{"compound": "SnBrF", "space_group": "Aem2, No. 39", "method": "r²SCAN, of the electrons alone, at long wavelengths", "refractive index anisotropy (Δn)": 0.244, "refraction index": 2.184}
{"compound": "lithium copper fluoride LiCuF₄", "space_group": "I4/mcm, No. 140", "method": "r²SCAN, of the electrons alone, at long wavelengths", "refractive index anisotropy (Δn)": 0.142, "refraction index": 1.754}
{"compound": "radium hafnium sulfide RaHfS₃", "space_group": "Pnma, No. 62", "method": "r²SCAN, of the electrons alone, at long wavelengths", "refractive index anisotropy (Δn)": 0.226, "refraction index": 2.494}
{"compound": "InMoO4", "space_group": "C2/m", "method": "r²SCAN, of the electrons alone, at long wavelengths", "refractive index anisotropy (Δn)": 0.768, "refraction index": 2.584}
{"compound": "K₈Li₆Be₆GeF₃₀", "space_group": "Pm-3, No. 200", "method": "r²SCAN, of the electrons alone, at long wavelengths", "refractive index anisotropy (Δn)": 0.000, "refraction index": 1.300}
{"compound": "strontium silver bismuth selenide Sr₂AgBiSe₄", "space_group": "Cmmm, No. 65", "method": "r²SCAN, of the electrons alone, at long wavelengths", "refractive index anisotropy (Δn)": 0.251, "refraction index": 3.154}
{"compound": "Mg₃B₂C₄N₄", "space_group": "C2/m, No. 12", "method": "r²SCAN, of the electrons alone, at long wavelengths", "refractive index anisotropy (Δn)": 0.876, "refraction index": 2.451}
{"compound": "Ca₂BN₂(N₃)", "space_group": "C2/m, No. 12", "method": "HSE06, of the electrons alone, at long wavelengths", "refractive index anisotropy (Δn)": 0.419, "refraction index": 1.758}
{"compound": "K₂SiSb₂", "space_group": "Ibam, No. 72", "method": "r²SCAN, of the electrons alone, at long wavelengths", "refractive index anisotropy (Δn)": 0.809, "refraction index": 2.656}
{"compound": "Pb₂SeBr₂", "space_group": "Pnma, No. 62", "method": "r²SCAN, of the electrons alone, at long wavelengths", "refractive index anisotropy (Δn)": 0.266, "refraction index": 2.735}
{"compound": "AlPO₄", "space_group": "C222₁, No. 20", "method": "r²SCAN, of the electrons alone, at long wavelengths", "refractive index anisotropy (Δn)": 0.005, "refraction index": 1.494, "measured": "AlPO4 (berlinite, hexagonal, P3121): refractive index = 1.529 (at 589 nm)"}
{"compound": "Ba2GeSb4S10", "space_group": "P42/mbc", "method": "r²SCAN, of the electrons alone, at long wavelengths", "refractive index anisotropy (Δn)": 0.076, "refraction index": 2.636}
{"compound": "Zn2PoO3Cl2", "space_group": "Pnma", "method": "r²SCAN, of the electrons alone, at long wavelengths", "refractive index anisotropy (Δn)": 0.105, "refraction index": 1.998}
{"compound": "SiB₂O₅", "space_group": "R32, No. 155", "method": "r²SCAN, of the electrons alone, at long wavelengths", "refractive index anisotropy (Δn)": 0.078, "refraction index": 1.431}
{"compound": "Zr2Te4O11Cl2", "space_group": "P-1", "method": "r²SCAN, of the electrons alone, at long wavelengths", "refractive index anisotropy (Δn)": 0.214, "refraction index": 2.094}
{"compound": "LuThO₃I", "space_group": "P4/nmm, No. 129", "method": "r²SCAN, of the electrons alone, at long wavelengths", "refractive index anisotropy (Δn)": 0.126, "refraction index": 2.139}
{"compound": "TlAlTe2", "space_group": "I4/mcm", "method": "r²SCAN, of the electrons alone, at long wavelengths", "refractive index anisotropy (Δn)": 0.040, "refraction index": 3.130}
{"compound": "CdGe₂S₄", "space_group": "I-4, No. 82", "method": "r²SCAN, of the electrons alone, at long wavelengths", "refractive index anisotropy (Δn)": 0.397, "refraction index": 2.809}
{"compound": "Cs₂AlBS₄", "space_group": "Fddd, No. 70", "method": "r²SCAN, of the electrons alone, at long wavelengths", "refractive index anisotropy (Δn)": 0.197, "refraction index": 1.874}
{"compound": "NaLi3Zn2Cl8", "space_group": "P21/m", "method": "r²SCAN, of the electrons alone, at long wavelengths", "refractive index anisotropy (Δn)": 0.050, "refraction index": 1.666}
{"compound": "barium mercury oxide BaHgO₂", "space_group": "R-3m, No. 166", "method": "r²SCAN, of the electrons alone", "refractive index anisotropy (Δn)": 0.271, "refraction index": 1.863}
{"compound": "LiAl(CN₂)₂", "space_group": "C2/m, No. 12", "method": "HSE06, of the electrons alone, at long wavelengths", "refractive index anisotropy (Δn)": 0.577, "refraction index": 1.841}
{"compound": "LuSBr", "space_group": "Pmmn, No. 59", "method": "r²SCAN, of the electrons alone, at long wavelengths", "refractive index anisotropy (Δn)": 0.266, "refraction index": 2.106}
{"compound": "monoclinic fergusonite LuNbO₄", "method": "HSE06, of the electrons alone, at long wavelengths", "refractive index anisotropy (Δn)": 0.112, "refraction index": 2.075}